DFT results

orthorhombic Ba₂Nb₂O₇ in No. 46 by GGA-PBEsol => crystal density 5.85 g/cm^3
monoclinic NiSi₂P₃ in No. 8, no spin by r²SCAN => crystal density 3.37 g/cm^3, E_coh 4.31 eV/atom, electronic DOS g(E_F) 0.067 per eV per atom
NaLiUO4 in Pnma by r²SCAN => crystal density 6.17 g/cm^3, decomposition energy (negative if stable) -1 meV/atom, E_coh 5.65 eV/atom
tetragonal Cs₂AgBiI₆ in No. 87 by r²SCAN+rVV10 => crystal density 5.21 g/cm^3, decomposition energy (negative if stable) 9 meV/atom, E_coh 2.60 eV/atom
delafossite CuAlO₂ in No. 166 by r²SCAN => crystal density 5.14 g/cm^3, decomposition energy (negative if stable) -29 meV/atom, E_coh 5.58 eV/atom [experiment: density 5.06 g/cm³ (delafossite)]
AuSbTe in Pc by r²SCAN+D4 => crystal density 8.43 g/cm^3, decomposition energy (negative if stable) 53 meV/atom
trigonal LiMgGa in No. 156 by GGA-PBEsol => crystal density 3.22 g/cm^3, electronic DOS g(E_F) 0.26 per eV per atom
CaAs2O6 in P-31m by r²SCAN+rVV10 => crystal density 4.64 g/cm^3, decomposition energy (negative if stable) -84 meV/atom, E_coh 4.82 eV/atom